First-principles data

| Compound | Symmetry | Case | Theory | Unit-cell parameter a [Å] | Lattice parameter b [Å] | Unit cell dimension c [Å] | ρ_calc [g/cc] | Mean nearest-neighbor separation [Å] | Shortest center-to-vertex distance in the Se coordination polyhedron [Å] |
|---|---|---|---|---|---|---|---|---|---|
| Nb2TiVSe8 | C2/m | +1.5% biaxial strain in the (001) plane | PBEsol | 11.37 | 6.928 | 6.358 | 6.080 | 2.517 | 2.482 |